PBE0-D3(BJ) on r²SCAN+rVV10 geometries predicts that one CO2 molecule in organosilicate glass (SiCOH) with two methyl groups to three Si (modelled as Si27C18O45H54) (at one cell's bottleneck, centred 2.02 Å from the nearest atom of the undisturbed glass, closest contact O to H 2.14 Å) (remark: not checked against measurements; the glass is a bond-switching model) has a permeation activation energy EP (maximum along the most favorable pathway through the glass, measured from the free gas) of 0.36 eV and an Ea for diffusion (highest transition state on the easiest route through the glass vs. the most stable site) of 0.62 eV. r2SCAN meta-GGA predicts that a free-standing 1.1 nm thick (111) film of Rh (Fm-3m) (5 atomic layers, with 8 H atoms/nm² adsorbed in an ordered layer on the top face, 300 K, current along [10-1]) (remark: not checked against measurements; magnetic here, unlike the bulk, perhaps spuriously; functionals differ widely on its moments) has a ballistic conductance per unit width of 23.4 G₀/nm, a Sharvin conductance per unit area of 1.65 ×10¹⁵ S/m², a (G_bal/A)/(G_bal/A)_bulk of 0.713, a conductivity ratio σ/σ_bulk assuming equal, constant relaxation times of 0.537, a majority-spin fraction of the ballistic conductance of 50 % and a fraction of the adsorbate-free film's ballistic conductance along the same lattice direction of 0.931. r²SCAN+rVV10 gives S-substituted amorphous HfO2 (7.5 O/nm² replaced, initially bare surface) (cell area 1.20 nm²) (remark: a rebuilt layer, which a real surface needn't reach; one patch of a glass that a learned potential made; the slab may be too thin) a ⟨q_Bader⟩ before modification, lifted surface Hf bonded to 3 added S of 2.67 e, a ⟨q_Bader⟩ after modification, lifted surface Hf bonded to 3 added S of 2.24 e, a mean bond length before surface treatment for the retained back bonds to oxygen of a lifted surface hafnium atom binding 3 added S of 2.050 Å and an average post-modification Hf–O bond distance over the unbroken backbonds of lifted surface Hf coordinated to 3 added S of 1.955 Å. r²SCAN-D4//ωB97X-D3(BJ) predicts that the gas-phase dissociative electron attachment e⁻ + AsHMe → AsMe⁻ + H (remark: not checked against measurements) has a thermochemical onset at 0 K of 2.18 eV. RPBE//rev-vdW-DF2 gives the reaction W((CH3)3CN)(N(CH3)2)2* → W((CH3)3CN)(N(CH3)2)* + N(CH3)2* on Si-terminated tetragonal WSi2(112) (remark: this method puts whole depositions too far uphill) a reaction energy relative to isolated adsorbed species, without coadsorbate interactions of -1.07 eV. LAK on r²SCAN geometries predicts that an In atom (bonded to 5 O at 2.05 to 2.29 Å) in amorphous oxide with a metal composition of In:Ga:Zn = 3:2:1 (no defects, quench #1) (remark: such values missed their lab check, which had only other elements; a learned potential made the glass) has a ¹¹⁵In NMR quadrupolar coupling parameter C_Q of 201 MHz. LAK on r²SCAN geometries predicts that an In atom (bonded to 5 O; 2.79 Å from the defect) at an O vacancy holding two H (charge +2; as one H on metal and a hydroxyl; the missing O was bonded to 1 In, 1 Ga and 1 Zn; nearest metals Zn at 1.7 Å, Ga at 2.0 Å, In at 2.8 Å, Zn at 3.3 Å and Zn at 3.3 Å) in amorphous oxide with a metal composition of In:Ga:Zn = 5:1:6 (remark: such values missed their lab check, which had only other elements; a learned potential made the glass) has a ¹¹⁵In NMR quadrupolar coupling parameter C_Q of 237 MHz. r2SCAN meta-GGA predicts that P on the Ni site at the (110) twin boundary in MnP-type NiSi (site of lowest segregation energy, one solute atom per 0.68 nm²) has a d_min(P-Si) at the P solute of 2.26 Å, a d_min(P-Ni) at the P solute of 2.29 Å, a q_Bader of the P solute of -1.38 e and a Voronoi volume of the P solute of 12.5 Å³. DD-PBE0 on HSE06 geometries gives the O–vacancy complex (O_C–V_C) in 4H-SiC (4H polytype, charge -1, spin 1/2, on the hexagonal site of C and the quasi-cubic site of C, about Cs symmetry, nucleus: C with 4 Si at 1.84 to 2.19 Å, 2.19 Å from the atom with the most spin, mean of 2 alike) a carbon-13 contact hyperfine coupling of 64.8 MHz, an anisotropic ¹³C HFC A_aniso (A∥ = A_iso + 2A_aniso) of 4.53 MHz and a spin density integrated over the atom's Voronoi cell of 0.063 electrons. PBEsol on r²SCAN+rVV10 geometries gives a free-standing (211) film of 5 cation layers cut from antipolar orthorhombic (Pbca) ZrO2 (indexed on a 10.1 × 5.3 × 5.1 Å cell, with 4 H2O taken up on each face per 91 Å² cell) (remark: not checked against measurements; sensitive to the arrangement of H) an absolute value of the vacuum-level discontinuity across the film of 0.00 eV. r²SCAN+rVV10 predicts that wurtzite GaN co-doped with Mg (8.33% of cation sites) and Zr (8.33% of cation sites) ((0001) thin film under +2% biaxial strain, one quasirandom Ga40Mg4Zr4N48 supercell, monodomain state) (remark: not checked against measurements) has a piezoelectric tensor element e33 of 1.59 C m⁻², a piezoelectric tensor element e31 of -0.32 C m⁻², a piezoelectric tensor element e15 of -0.20 C m⁻² and an effective piezoelectric stress coefficient e31,f of a clamped film of -0.87 C m⁻². DFT-LDA predicts that polar orthorhombic (Pca21) HfO2 with In on 12.5% of the cation sites and Ta on 12.5% of the cation sites (stress-free, one quasi-random Hf24In4Ta4O64 cell, uniform polarization reversal through the tetragonal structure) (remark: the same calculation in r2SCAN+rVV10 missed its lab check; the tetragonal structure is no minimum here, so the path may pass by others; real films switch at far lower fields) has an Ec (intrinsic, max. path slope, forward) of 15.9 MV/cm and a backward intrinsic coercive field (maximum-slope estimate from the switching path) of 16.0 MV/cm. r²SCAN+rVV10 predicts that the etch reaction AlF3(s) + CO(g) → AlF3(CO)(g) of AlF3(s) (R-3c) has a net reaction energy per atom removed of 2.69 eV. DFT (PBEsol) gives wurtzite GaN co-doped with Mg (25% of cation sites) and Si (25% of cation sites) (zero external stress, single Ga24Mg12Si12N48 SQS cell, lowest-lying free (unconstrained) switching path found, 48-f.u. cell) (remark: not checked against measurements) a transition-state energy for polarization switching, relative to the initial polar state of 103.5 meV per formula unit. RPBE gives a single adsorbed Ru atom on Ru(0001) surface-alloyed with W to 25% of the top layer (remark: not checked against measurements; the added element's arrangement is assumed) an Ed (hopping, easiest direction) of 0.653 eV. RPBE//r²SCAN+rVV10 predicts that the reaction OH(surface) + 1/2 Br2(g) → Br(surface) + 1/2 O2(g) + 1/2 H2(g) on rearranged form of hydroxylated hexagonal La2O3(0001), with OH, after replacing 2.5 OH per nm² by Br (1.20 nm² cell) (remark: not checked against measurements; a rebuilt layer, which a real surface needn't reach) has an avg. reaction energy, zero to current coverage of 0.94 eV.